crystal & case & functional & remark & core-electron binding energy shift ΔCEBE of O 1s from the O mean in the defect-free film [eV] \\
\hline
underdense amorphous InGaZnO$_{4}$ of density 5.53 g/cm³ & O atom (neighbours Ga at 1.82 Å (which has 4 O), Zn at 1.99 Å (4 O), In at 2.10 Å (5 O)), pristine structure from quench run 2 & LAK ΔSCF on r2SCAN geometries & not checked against measurements; a learned potential made the glass & -0.57 \\